Calculations on COH adsorbed on C49 TiSi2(021) with Si termination (a < c < b setting) with rev-vdW-DF2 yield a shortest interfacial C–Si bond, adsorbate C to surface Si of 1.86 angstrom, a shortest interfacial C–Ti bond, adsorbate C to surface Ti of 2.52 angstrom, an intra-adsorbate C–O bond length of 1.41 angstrom and an intra-adsorbate O–H bond length of 0.98 angstrom.
With rev-vdW-DF2, we obtain for cyclo[CH2CH2CH2CHCH] adsorbate on the Si-terminated (112) facet of tetragonal MoSi2 a shortest interfacial C–Si bond, adsorbate C to surface Si of 1.91 angstrom and a d_max(C-C) within the adsorbate of 1.56 angstrom.
With rev-vdW-DF2, we obtain for the surface ring cyclo[CH2CHCHCHCHCHCHCH] on Si-terminated PtSi(011) (in the setting with b < a < c) a shortest interfacial C–Si bond, adsorbate C to surface Si of 1.94 angstrom, a shortest interfacial C–Pt bond, adsorbate C to surface Pt of 2.28 angstrom and a d_max(C-C) within the adsorbate of 1.54 angstrom.
Calculations on trifluoroacetylacetone (enol) adsorbed on bare CoSi2(111), ending in a Si-Co-Si trilayer (intact molecule, surface coverage 0.91 nm^-2) with r²SCAN+rVV10 (remark: distant slab atoms move, so it may depend on the cell's size) yield a closest bonding distance of adsorbate C to surface Si of 2.04 angstrom and a closest bonding distance of adsorbate O to surface Si of 1.72 angstrom.
With rev-vdW-DF2, we obtain for CH3NCH adsorbed on the (010) surface of NiSi with mixed Ni/Si termination (lattice parameters b < a < c) a shortest interfacial C–Si bond, adsorbate C to surface Si of 1.89 angstrom, a shortest interfacial N–Si bond, adsorbate N to surface Si of 1.87 angstrom, an intra-adsorbate C–H bond length of 1.10 angstrom and a longest C-N bond length in the adsorbate of 1.46 angstrom.
Calculations on CH2CNCH2 adsorbate on NiSi2(111), Si-terminated with rev-vdW-DF2 yield a shortest interfacial C–Si bond, adsorbate C to surface Si of 1.92 angstrom, a shortest interfacial C–Ni bond, adsorbate C to surface Ni of 2.11 angstrom, an intra-adsorbate C–H bond length of 1.10 angstrom, an adsorbate C–C bond length of 1.48 angstrom and a longest C-N bond length in the adsorbate of 1.43 angstrom.
Calculations on CNH adsorbed on the Si-terminated (112) surface of tetragonal WSi2 with rev-vdW-DF2 (remark: the surface itself rearranges) yield a shortest interfacial C–Si bond, adsorbate C to surface Si of 1.86 angstrom, a shortest interfacial C–W bond, adsorbate C to surface W of 2.21 angstrom, a shortest interfacial N–Si bond, adsorbate N to surface Si of 1.91 angstrom, a shortest interfacial N–W bond, adsorbate N to surface W of 2.25 angstrom, an intra-adsorbate C–N bond length of 1.44 angstrom and an intra-adsorbate N–H bond length of 1.03 angstrom.
Calculations on CH2C adsorbed on the Co/Si-terminated CoSi(100) surface with rev-vdW-DF2 yield a shortest interfacial C–Si bond, adsorbate C to surface Si of 1.81 angstrom, a shortest interfacial C–Co bond, adsorbate C to surface Co of 1.96 angstrom, an adsorbate C–C bond length of 1.39 angstrom and a longest C-H bond length in the adsorbate of 1.10 angstrom.
Calculations on CNH adsorbed on Si-terminated ZrSi2(021) (axes c < a < b) with rev-vdW-DF2 yield a shortest interfacial C–Si bond, adsorbate C to surface Si of 1.79 angstrom, a shortest interfacial C–Zr bond, adsorbate C to surface Zr of 2.26 angstrom, a shortest interfacial N–Si bond, adsorbate N to surface Si of 1.82 angstrom, a shortest interfacial N–Zr bond, adsorbate N to surface Zr of 2.42 angstrom, an intra-adsorbate C–N bond length of 1.39 angstrom and an intra-adsorbate N–H bond length of 1.03 angstrom.
Calculations on c-[CH2CH2CH2CHCH] adsorbed on TaSi2(10-12) with Si termination with rev-vdW-DF2 yield a shortest interfacial C–Si bond, adsorbate C to surface Si of 1.92 angstrom, a shortest interfacial C–Ta bond, adsorbate C to surface Ta of 2.77 angstrom, a shortest interfacial H–Ta bond, adsorbate H to surface Ta of 2.13 angstrom, a d_max(C-C) within the adsorbate of 1.56 angstrom and an intra-adsorbate C–H bond length of 1.15 angstrom.
Calculations on c-[CH2CH2CH2CH2CHCH] adsorbed on Mo5Si3(110) with Si termination with rev-vdW-DF2 yield a shortest interfacial C–Si bond, adsorbate C to surface Si of 1.93 angstrom and a d_max(C-C) within the adsorbate of 1.54 angstrom.
Calculations on Rh(acac)3 adsorbed on Si-terminated MnP-type RhSi(011) (axes b < a < c) (acac: acetylacetonate) with rev-vdW-DF2 yield a shortest interfacial C–Si bond, adsorbate C to surface Si of 2.05 angstrom, a shortest interfacial C–Rh bond, adsorbate C to surface Rh of 2.23 angstrom, a shortest interfacial O–Si bond, adsorbate O to surface Si of 1.76 angstrom, a d_max(C-C) within the adsorbate of 1.52 angstrom, a longest Rh-O bond length in the adsorbate of 2.05 angstrom and a longest C-O bond length in the adsorbate of 1.46 angstrom.